Calculated properties

Calculations on the initial uptake of dicarbonyl(methylcyclopentadienyl)(nitrosyl)molybdenum after the inhibitor acetylacetone (enol) (100 Pa; a layer with a one-molecule gap in each cell wherever it stays) on bare Mo(110) vs. a-SiO2 (4.1 OH/nm²) (precursor pressure of 10 Pa) with transition-state theory on rev-vdW-DF2//r2SCAN+rVV10 (no better than guessing on published processes) (remark: this method missed its lab check on sticking probabilities; first steps on ideal surfaces, not a film's selectivity; one patch of a glass that a learned potential made; the slab has a lower form; this approach missed its lab check on selectivity; uptake on Mo(110) may be too high) yield a log10 uptake rate on Mo(110) minus log10 uptake rate on SiO2 at 150 °C of 15.3, a log10 uptake rate on Mo(110) minus log10 uptake rate on SiO2 at 250 °C of 13.4 and a log10 uptake rate on Mo(110) minus log10 uptake rate on SiO2 at 350 °C of 12.0.